DFT results

r2SCAN meta-GGA run on TaV2W2Si10 [I4/mmm, #139] finished: total DOS at the Fermi energy calculated with SOC = 0.25 per eV per atom, cohesive energy including spin-orbit coupling = 5.58 eV atom⁻¹
r2SCAN+U run on Co2MnV3(PO4)6 [P1] finished: magnetization = 0.38 T
r2SCAN meta-GGA run on Hf4ZrMnSb2 [I4/mcm, #140] finished: closest Hf–Mn contact distance = 2.75 Å, shortest Zr–Zr bond length = 2.76 Å, closest Zr–Sb contact distance = 2.91 Å
r2SCAN meta-GGA run on HfPd5 [C2/m, #12] finished: optical dielectric constant (real part, 633 nm) = 2.3, ε″(633 nm) = 23
r2SCAN meta-GGA run on Na2Cd2PoO6 [C2/m, #12] finished: volume per atom = 14.2 Å³/atom
r2SCAN meta-GGA run on Hf2TiGa2 [P4/mbm, #127] finished: shortest Ga–Ga bond length = 2.48 Å, closest Hf–Ga contact distance = 2.71 Å, closest Ti–Ga contact distance = 2.77 Å
r2SCAN meta-GGA run on CaRuF6 [P312, #149] finished: mean Bader atomic volume of calcium = 12.1 Å3, mean Bader atomic volume of ruthenium = 10.5 Å3, mean Bader atomic volume of fluorine = 15.4 Å3
HSE06 hybrid DFT run on Cs4Na3CeF12 [Im-3m, #229] finished: magnitude of the largest F magnetic moment within atomic spheres = 0.17 Bohr magnetons
r2SCAN meta-GGA run on FrPaF6 [R-3, #148] finished: splitting of the top two valence bands = 0.17 eV
r2SCAN meta-GGA run on Ag2Cr3NbS8 [P1] finished: average QTAIM charge of Ag = 0.45 e, average QTAIM charge of Cr = 1.40 e, average QTAIM charge of Nb = 2.04 e, average QTAIM charge of S = -0.89 e
r2SCAN meta-GGA run on Ba2InSi [Amm2] finished: electric field gradient Vzz at In = -6.75 ×10²¹ V/m², electric field gradient asymmetry η at the indium nucleus = 0.94, magnitude of the In quadrupole coupling constant = 126 MHz, highest NQR transition frequency for In = 19.4 MHz, electric field gradient Vzz at Si = -2.17 ×10²¹ V/m², electric field gradient asymmetry η at the silicon nucleus = 0.89
r2SCAN meta-GGA run on SrMg22Zn6 [Fm-3m, #225] finished: enthalpy of formation = -0.01 eV atom⁻¹
r2SCAN meta-GGA run on BaAg(SO4)2 [P-1, #2] finished: incompressibility = 52 GPa
r2SCAN meta-GGA run on V3PtC [Imma, #74] finished: enthalpy of formation = -0.55 eV atom⁻¹
HSE06 hybrid DFT run on Nb3Si(PO4)6 [R3, #146] finished: theoretical min. direct gap = 1.19 eV
HSE06 hybrid DFT run on C10H10O2S2 [P2_1, #4] finished: theoretical energy band gap = 4.24 eV
r2SCAN meta-GGA run on Sr2CrPt4Ge3 [P-4m2] finished: total DOS at the Fermi energy calculated with SOC = 0.48 per eV per atom
r2SCAN meta-GGA run on YAgZn17 [R3m, #160] finished: orbital-resolved DOS at EF for Y 4d (eV⁻¹ per Y atom) = 0.87, orbital-resolved DOS at EF for Ag 4d (eV⁻¹ per Ag atom) = 0.037, orbital-resolved DOS at EF for Zn 3d (eV⁻¹ per Zn atom) = 0.006
r2SCAN meta-GGA run on Y3ScC2Te2 [P3m1, #156] finished: interband imaginary permittivity ε″ at 0.5 eV = 1.9, interband imaginary permittivity ε″ at 0.75 eV = 1.2, interband imaginary permittivity ε″ at 1 eV = 5.9, interband imaginary permittivity ε″ at 1.25 eV = 6.6, interband imaginary permittivity ε″ at 1.5 eV = 9.3, interband imaginary permittivity ε″ at 2 eV = 9.9
r2SCAN+rVV10 run on CsCmS4 [P4/nbm, #125] finished: theoretical energy band gap = 1.46 eV
r2SCAN meta-GGA run on CeNiSn [Pnma, #62] finished: optical dielectric constant (real part, 633 nm) = 3.2, ε″(633 nm) = 20
r2SCAN meta-GGA run on Co2PdPt4Cu [P4mm, #99] finished: magnetic moment = 0.70 Bohr magnetons per atom
r2SCAN meta-GGA run on CaPt2Au10 [Fmmm, #69] finished: optical dielectric constant (real part, 633 nm) = -6.6, ε″(633 nm) = 18
r2SCAN shifted to the HSE06 gap run on SrPt(SO4)2 [C2/m] finished: index of refraction at 589 nm approximately perpendicular to the bc-plane = 1.65, refractive index at 589 nm for light polarized along b = 1.73, refractive index n for 589 nm light polarised at 10° to the c axis = 1.76